Simulation summary

[BEEF-vdW] Ru2La5 [P-1], Au-on-Ru substitution, 1 of 8 replaced: DOS near E_F (about ±0.4 eV) = 1.097 states/eV per atom
[DFT (r2SCAN)] ZnCu8La3 [P3m1], neutral vacancy on the La sublattice (next to 12 Cu and 4 La), 36 atoms per supercell: DOS near E_F (about ±0.4 eV) = 0.514 states/eV per atom
[DFT (LDA)] Li2CsH6N3 [Cmcm]: calculated largest energy gap near the Fermi level = 1.971 eV, calculated E_gap (HOMO-LUMO) = 1.971 eV
[DFT (r2SCAN)] Ru2LaSb2, (101) film, thickness t ≈ 8 Å (ordered-cell indices), Bi substitution at the outermost Sb sites: vacuum work function = 4.36 eV
[DFT (LDA)] In3AgRh2Y3 [P-62m], Pb-on-In substitution, Pb doping level: 16.7%: DOS near E_F (about ±0.4 eV) = 0.587 states/eV per atom
[SCAN+rVV10] HfSe2 [R-3m], sheet, 1L nanosheet: CBM depth below vacuum = 4.95 eV
[WC] Sn2SSe2Te [C2/m], Cl-on-Te substitution, 1 of 4 replaced (remark: doubtful: it includes the strain energy of another functional's geometry): substitution energy = -1.46 eV
[rVV10] WSSe [Pmma], sheet, 2-layer stack: ionization potential (IP) = 5.24 eV
[optB88-vdW] YAgSe2 [P212121], (001) surface, 6.8 Å film: calculated smallest direct gap = 2.496 eV
[TM] MnFe3 [P63/mmc], (0001) surface, 5.8 Å film (remark: doubtful: it includes the strain energy of another functional's geometry): surface energy γ = 2.40 J/m2
[DFT (r2SCAN)] InAu2Hf2 [P42/mnm], (101)-oriented surface, 10.2 Å slab: DOS near E_F (about ±0.2 eV) = 0.551 states/eV per atom
[PBEsol+DMFT] Co2NiCu [I-4m2], (100) surface, 5.3 Å film: calculated bandgap = 0.00 eV
[DFT (r2SCAN)] BaLa2Co [P-3m1]: K_0 = 21 GPa
[DFT (r2SCAN)] NaKRb4Sb2 [P-6m2], As-on-Sb substitution (next to 3 K and 8 Rb), 1 of 8 replaced: lattice parameter a = 5.932 angstrom, lattice parameter c = 11.43 angstrom, average nearest-neighbor distance at the 11-coordinate dopant site = 3.704 angstrom, relative change in mean atomic volume = -1.858 %
[DFT (r2SCAN)] Al6Sc2Y [P6/mmm], (10-10)-oriented surface, 13.4 Å slab: surface energy γ = 1.36 J/m2
[DFT (LDA)] Ca2CoPt3Si4 [P-4m2], neutral Ca interstitial, 30-atom cell: DOS near E_F (about ±0.4 eV) = 0.461 states/eV per atom, maximum spin magnetic moment on a single atom = 0.002 μB
[DFT (r2SCAN)] Al4Ni3Rh [P4/mmm], Mn-on-Ni substitution (site 1 of 2), 1 of 12 replaced: substitution energy = 1.20 eV
[rVV10] BaIrO3 [P63mc]: DOS near E_F (about ±0.4 eV) = 0.487 states/eV per atom
[hybrid DFT (HSE06)] Bi2SnCd [I-42d], neutral vacancy on the Cd sublattice, 32 atoms per supercell (remark: doubtful): DOS near E_F (about ±0.4 eV) = 0.319 states/eV per atom
[AM05] scheelite-type MoCaO4 [I41/a] (remark: doubtful: it includes the strain energy of another functional's geometry): formation energy from the elements = -2.51 eV/atom [lab value: formation enthalpy -1541.4 kJ/mol (single crystal, 298 K)]
[DFT (r2SCAN)] Mn3Si [R-3m]: shear sound speed (polycrystalline) = 3.537 km s⁻¹, Debye temperature from elastic constants = 512.0 K
[DFT (PBEsol)] Ga4Al2PSb3As2 [P1]: formation energy from the elements = -0.20 eV/atom
[hybrid DFT (HSE06)] Si4CSn2Ge [Cm]: calculated bandgap = 0.00 eV
[hybrid DFT (HSE06)] Ni5Ir5La2 [Pmmm]: DOS near E_F (about ±0.4 eV) = 0.559 states/eV per atom